Calculated properties

compound  symmetry  case  theory  remark  result
C16 Zr2Rh  -  -  HSE06  -  lowest zone-center optical phonon frequency (negative if imaginary) 98.43 cm⁻¹
RuZr2Si2  Immm, No. 71  ε = +1% along [001], all other strain components zero  r2SCAN  -  lowest zone-center optical phonon frequency (negative if imaginary) 145.5 cm⁻¹
Ga2At3  I41/amd  +1.5% biaxial strain in the (110) plane, other dimensions held  PBEsol  -  lowest zone-center optical phonon frequency (negative if imaginary) -28.26 cm⁻¹
Y3AlN4  R3m  on the lattice of In3AlN4  r2SCAN  -  lowest zone-center optical phonon frequency (negative if imaginary) -43.19 cm⁻¹
Zn2HgMgTe4  P-4m2, No. 115  -  SevenNet-l3i5 (machine-learned potential)  -  lowest zone-center optical phonon frequency (negative if imaginary) 27.85 cm⁻¹
AlGa2P2As  Cm, No. 8  -0.8% [100] uniaxial strain  r2SCAN  -  lowest zone-center optical phonon frequency (negative if imaginary) 70.02 cm⁻¹; ⟨ε_∞⟩ 9.144; long-wavelength index of refraction (isotropic average) 3.024
Ga2TiIn  P4/mmm, No. 123  -  PBEsol  -  lowest zone-center optical phonon frequency (negative if imaginary) 109.2 cm⁻¹
GaInB2P4  Amm2, No. 38  -  PBEsol  -  lowest zone-center optical phonon frequency (negative if imaginary) 56.41 cm⁻¹
VW2Al3  P4/mmm, No. 123  fixed Ta3W2V cell  PBEsol  -  lowest zone-center optical phonon frequency (negative if imaginary) 25.24 cm⁻¹
PbSnSeS  Pmm2  +2% biaxial strain in the (100) plane  PBEsol  -  lowest zone-center optical phonon frequency (negative if imaginary) -103.4 cm⁻¹
Cd2AuHf  F-43m, No. 216  -  HSE06  -  lowest zone-center optical phonon frequency (negative if imaginary) 87.94 cm⁻¹
SnZrSSe3  P3m1, No. 156  -  rVV10  -  lowest zone-center optical phonon frequency (negative if imaginary) 22.61 cm⁻¹
InGaSeTe  P3m1  -1% biaxial strain in the (0001) plane  HSE06+D3  -  lowest zone-center optical phonon frequency (negative if imaginary) 10.23 cm⁻¹
Ca4AsTe2Cl  I4/mmm, No. 139  fixed Ca4SbTe2Cl cell  r2SCAN  -  lowest zone-center optical phonon frequency (negative if imaginary) 19.57 cm⁻¹; ⟨ε_∞⟩ 5.464; long-wavelength index of refraction (isotropic average) 2.337
HgCd4S4Te  Imm2, No. 44  +1% (001) biaxial strain  PET-OMat-S (machine-learned potential)  -  lowest zone-center optical phonon frequency (negative if imaginary) 27.23 cm⁻¹
CrMo2W  F-43m, No. 216  -0.75% (001) biaxial strain  MACE-MPA-0 (machine-learned potential)  -  lowest zone-center optical phonon frequency (negative if imaginary) 179.7 cm⁻¹
TiTe2  Fd-3m  -  HSEsol  -  lowest zone-center optical phonon frequency (negative if imaginary) 75.37 cm⁻¹
AgHTe  P21/m, No. 11  fixed NaHTe cell  MACE-MPA-0 (machine-learned potential)  -  lowest zone-center optical phonon frequency (negative if imaginary) 41.94 cm⁻¹
MgLa2HfO6  R-3  -  r2SCAN+D3(BJ)  -  lowest zone-center optical phonon frequency (negative if imaginary) -42.69 cm⁻¹; ⟨ε_∞⟩ 4.399; long-wavelength index of refraction (isotropic average) 2.097; Δn (n_e − n_o) -0.095
InScO3  R-3, No. 148  -  r2SCAN  -  lowest zone-center optical phonon frequency (negative if imaginary) 143.3 cm⁻¹; lattice thermal conductivity (κ_xx + κ_yy + κ_zz)/3 at 300 K 11.66 W m⁻¹ K⁻¹; lattice thermal conductivity κ_⊥ (normal to c) at 300 K 11.69 W m⁻¹ K⁻¹; c-axis lattice thermal conductivity at 300 K 11.60 W m⁻¹ K⁻¹; average κ_L at 300 K (isotopically pure) 11.67 W m⁻¹ K⁻¹
AgPdLu2  P4/mmm, No. 123  -  HSE06  -  lowest zone-center optical phonon frequency (negative if imaginary) 67.31 cm⁻¹
Zn5Se3Te2  Imm2  -  r2SCAN  -  lowest zone-center optical phonon frequency (negative if imaginary) 46.77 cm⁻¹
Nb2V2CN3  P4mm, No. 99  -  PET-OMAD-S (machine-learned potential)  -  lowest zone-center optical phonon frequency (negative if imaginary) 67.73 cm⁻¹
AuAsO2  P21/m  -  PBEsol  -  lowest zone-center optical phonon frequency (negative if imaginary) 46.46 cm⁻¹; ⟨ε_∞⟩ 8.205; long-wavelength index of refraction (isotropic average) 2.865
Cs3NbO4  Imm2  -  r2SCAN  -  lowest zone-center optical phonon frequency (negative if imaginary) -40.86 cm⁻¹
InGaAsBi  I212121, No. 24  -  r2SCAN  metallic, and in good metals electrons carry most of the heat; the lattice part leaves out scattering by electrons, so may be too high  lowest zone-center optical phonon frequency (negative if imaginary) 40.88 cm⁻¹; lattice thermal conductivity (κ_xx + κ_yy + κ_zz)/3 at 300 K 5.154 W m⁻¹ K⁻¹; average κ_L at 300 K (isotopically pure) 5.162 W m⁻¹ K⁻¹
Ca2PF  Pmmn, No. 59  biaxially strained by +3% in the (001) plane, cell otherwise fixed  HSE06  -  lowest zone-center optical phonon frequency (negative if imaginary) 82.61 cm⁻¹
Sn5C4Ge  I-4, No. 82  -  PBEsol  -  lowest zone-center optical phonon frequency (negative if imaginary) 99.60 cm⁻¹; lattice thermal conductivity (κ_xx + κ_yy + κ_zz)/3 at 300 K 39.85 W m⁻¹ K⁻¹; lattice thermal conductivity κ_⊥ (normal to c) at 300 K 40.40 W m⁻¹ K⁻¹; c-axis lattice thermal conductivity at 300 K 38.75 W m⁻¹ K⁻¹; average κ_L at 300 K (isotopically pure) 45.71 W m⁻¹ K⁻¹
Mg2K2Si2O7  P-31m, No. 162  at a pressure of 1.5 GPa  r2SCAN  -  lowest zone-center optical phonon frequency (negative if imaginary) 140.8 cm⁻¹
ZnMg4Se5  I-4m2, No. 119  -  PET-OMat-S (machine-learned potential)  -  lowest zone-center optical phonon frequency (negative if imaginary) 46.31 cm⁻¹; lattice thermal conductivity (κ_xx + κ_yy + κ_zz)/3 at 300 K 11.91 W m⁻¹ K⁻¹; lattice thermal conductivity κ_⊥ (normal to c) at 300 K 13.66 W m⁻¹ K⁻¹; average κ_L at 300 K (isotopically pure) 12.56 W m⁻¹ K⁻¹
Ru2Ti  Fd-3m, No. 227  -  HISS+SOC  -  lowest zone-center optical phonon frequency (negative if imaginary) -116.0 cm⁻¹
Ga2In2AsP2Sb  P2, No. 3  at a pressure of 1 GPa  r2SCAN  -  lowest zone-center optical phonon frequency (negative if imaginary) 56.67 cm⁻¹